Computed values

a 5-layer stack of WSe2 in AbA CaC BcB AbA BaB stacking (sites lettered from the bottom, anions in capitals) was studied in r2SCAN+rVV10, where its lattice parameter fixed to that of the isolated monolayer equals 3.303 Å.
Zr(NEtMe)4 adsorbed on hydroxylated α-Al2O3(0001), with 15.3 bridging OH per nm² (coverage 0.73 per nm², intact) was studied in rev-vdW-DF2//r2SCAN+rVV10 (remark: not checked against measurements), where its E_ads (negative for stable adsorption) equals -1.07 eV.
Within r2SCAN ΔSCF on r2SCAN+rVV10 geometries, a Si atom (bonded to 2 Cl, and to Co and Si of the surface) of intact adsorbed SiCl2 on clean CoSi2(111) surface with Si–Co–Si trilayer termination (coverage 0.91 per nm²) (remark: its lab check passed, but had no case like this) is found to have a BE(Si 2p3/2) relative to the Fermi edge with single-line experimental calibration of 100.69 eV, a Si 2p3/2 chemical shift referenced to the substrate's own Si 2p3/2 line of 1.30 eV, a Si 2p3/2 CLS in the initial-state approximation, relative to the substrate peak of 1.24 eV and a Si 2p3/2 final-state shift vs. the substrate line of 0.06 eV.
Within r2SCAN+rVV10, the reaction O-GaMe2* + N2O → O-GaMe(OMe)* + N2 (oxidant's insertion; following O-H* + GaMe3 → O-GaMe2* + CH4; the grafted Ga is bonded to one O and one OH of the surface) on hydroxylated β-Ga2O3(010), with 5.8 terminal OH and 5.8 bridging OH per nm² (1.37 nm² cell) is found to have a d(Ga–O) at the TS (bond formed) of 2.09 Å, a d(C–O) at the TS (bond formed) of 2.22 Å, a TS bond length of the Ga–C bond that is cleaved of 2.16 Å, a TS bond length of the O–N bond that is cleaved of 1.50 Å and a lower bound on the TS imaginary frequency of 756 cm⁻¹.